Computed values

We ran r2SCAN molecular dynamics on the recoil ejection of SiH2 from the surface of hydrogen-terminated Si0.5Ge0.5 (100)-(2×1) with singly capped dimer atoms, modified by adding 2.4 × 10¹⁴ cm⁻² of HF (COM kick to SiH2 along the outward normal, E_recoil = 5.216 eV, 2 Si-Ge bonds to slab, group's Si at depth 2.95 Å from topmost atom, A_cell = 1.22 nm², T = 0 K, one run) and found that its normal kinetic energy of SiH2 at 10.3 fs is 4.19 eV, its normal kinetic energy of SiH2 at 20.8 fs is 2.59 eV, its normal kinetic energy of SiH2 at 34.3 fs is 1.23 eV, its normal kinetic energy of SiH2 at 55.3 fs is 0.63 eV, its normal kinetic energy of SiH2 at 83.8 fs is 0.40 eV and its normal kinetic energy of SiH2 at 115.3 fs is 0.41 eV.